Computed values

bare W(110), surface W atom (bonded to 10 W, and to F of the adsorbate; level with the adsorbate-free surface's top heavy atom; one of 4 alike) beside intact adsorbed MoF6, coverage 0.88 per nm²
functional: r²SCAN on r²SCAN+rVV10 geometries
remark: partly dissociated, with a bond stretched by over 18%; at best metastable, as a reacted form is lower
Bader charge of W (ground state): 0.23 e
Bader charge of W (with the core hole, counting its charge): -0.32 e
range of the initial-state W 4f7/2 shifts over the like atoms (highest less lowest): 0.19 eV

2H-WS2 [P63/mmc], C on S's site next to N on S's site, 2H polytype, at the measured lattice, charge -1
functional: DFT-r2SCAN
Bader charge of W (mean over 3 atoms 1.9 Å from the defect's centre): 1.59 e
Bader charge of S (mean over 11 atoms 3.5 Å from the defect's centre): -0.71 e